rev-vdW-DF2//r²SCAN+rVV10 run on Si(001)-(2×1) with all other surface sites capped by H, reaction SiH2CH3* + H* → SiH2* + CH4(g) (elimination from an adsorbed fragment; the group's CH3 leaves with the other site's H) at neighbouring atoms of two dimers in one row (Si-SiH2CH3 and Si-H), slab model with a 2.36 nm² lateral cell (remark: not checked against measurements) finished: Ea = 2.73 eV
DFT-r2SCAN run on monoclinic Hf0.5Zr0.5O2, space group P21/c, polar-phase (011) in-plane lattice, ε∥ = +3%, this phase in its lowest-energy epitaxial orientation, single quasirandom Hf16Zr16O64 supercell (remark: not checked against measurements) finished: short lattice constant of the pseudocubic cell = 4.923 Å, intermediate-length cell edge in the pseudocubic setting = 5.076 Å, longest pseudocubic axis = 5.425 Å
DFT-PBEsol run on B2 PdAl (Pm-3m, #221) (remark: not checked against measurements) finished: Sharvin conductance per unit area through the (001) plane = 0.916 ×10¹⁵ S/m², Sharvin conductance per unit area through the (110) plane = 0.933 ×10¹⁵ S/m², Sharvin conductance per unit area through the (111) plane = 0.967 ×10¹⁵ S/m², orientation-averaged ballistic conductance per unit area = 0.935 ×10¹⁵ S/m²
B2GP-PLYP-D3(BJ)//ωB97X-D3(BJ) run on the gas-phase ion-pair formation e⁻ + RuHCl2 → RuCl2⁺ + H⁻ + e⁻ (remark: not checked against measurements) finished: thermodynamic energy threshold E_thr at 0 K = 11.36 eV
r²SCAN+rVV10 run on non-crystalline silicon oxycarbide containing 9 atom % C but no H (simulation cell Si42C10O64), one Ar atom, lowest-energy site in one cell, centered 3.4 Å from the nearest atom of the pristine glass, shortest contact Ar–O 3.41 Å (remark: not checked against measurements; the glass is a bond-switching model) finished: energy of solution from the gas phase (negative if energetically favourable) = -0.27 eV, zero-point correction to the dissolution energy = 0.01 eV
ωB97X-D3(BJ) run on the transition state of the gas-phase reaction Si(CH3)3(OCH3) + SiH(NH2)3 → SiH(CH3)3 + Si(NH2)3(OCH3), singlet path; second reactant: a molecular model of a hydride on nitride; surface modeled: silicon nitride finished: imaginary frequency magnitude = 140 cm-1, sum of Hirshfeld atomic charges Σq over the fragment from reactant 1 = 0.02 e
rev-vdW-DF2 on r²SCAN+rVV10 geometries run on isolated Na atom on free-standing monolayer octahedral (1T) PtSe2 with one Pt site vacant (remark: not checked against measurements) finished: crossing barrier from the upper face to the lower face, with the landed adatom as initial state = 0.83 eV, penetration barrier from below, relative to the landing site = 0.89 eV
LDA on r²SCAN+rVV10 geometries run on substrate-free ZrO2 film 3 cation layers thick, cut parallel to the (111) plane of the cubic Fm-3m crystal, both faces clean, not allowed to lower its symmetry (remark: not checked against measurements; keeps its phase only while its symmetry is held) finished: surface energy per unit area (mean of both faces) = 1.3 J m⁻², relative energy ΔE referenced to monoclinic P21/c bulk = 688.8 meV per cation, absolute vacuum-level difference between the two surfaces = 0.00 eV
LAK on r²SCAN geometries run on amorphous InGaZnO_x (In/Ga/Zn molar ratio 1/4/1), O vacancy (charge +1; the missing O was bonded to 3 Ga; nearest metals Ga at 1.8 Å, Ga at 2.0 Å, Ga at 2.2 Å, Ga at 3.1 Å and Zn at 3.1 Å) (remark: not checked against measurements; a learned potential made the glass; it may ionize in a larger cell; this form is never the stable one in HSE06) finished: standard deviation σ of the entire In, Ga and H hyperfine pattern in ESR = 100.6 mT, second-moment width √M2 of the full In, Ga and H ESR hyperfine envelope omitting the nucleus with the largest share of M2 = 21.8 mT, normalized participation ratio of the spin density (~170-atom cell) = 0.041
a collision-limit estimate on ωB97M(2)//PBE0-D3(BJ) run on gas-phase reaction CuCp(SMe2) → CuCp + Me2S (remark: not checked against measurements) finished: log10 of an upper bound on the high-pressure rate constant in s⁻¹ at 200 °C = -2.7, log10 of an upper bound on the high-pressure rate constant in s⁻¹ at 300 °C = 0.8, log10 of an upper bound on the high-pressure rate constant in s⁻¹ at 400 °C = 3.3
LAK on r²SCAN geometries run on amorphous In-Ga-Zn oxide (In:Ga:Zn = 5:1:3), O atom (bonded to 2 In and 1 Ga at 1.82 to 2.20 Å), defect-free, quenched sample 2 (remark: such values missed their lab check; a learned potential made the glass; the sign means little, as η is near 1) finished: ¹⁷O QCC (C_Q) = -4.30 MHz
DFT-r2SCAN run on amorphous InGaZnO_x (In/Ga/Zn molar ratio 1/1/2), Ga atom (neighbours O at 1.84, 1.87 and 1.88 Å; H at 1.56 Å; nearest metal Zn at 2.94 Å; 1.56 Å from the defect) at interstitial H (charge -1; as H on metal; nearest metals Ga at 1.6 Å, Ga at 2.4 Å, In at 2.4 Å, Zn at 2.5 Å and Zn at 3.2 Å) (remark: such values missed their lab check; a learned potential made the glass; usually not the lowest form at this charge) finished: ⁷¹Ga NMR quadrupolar coupling parameter C_Q = -19.6 MHz, asymmetry ηQ of the quadrupole coupling tensor = 0.52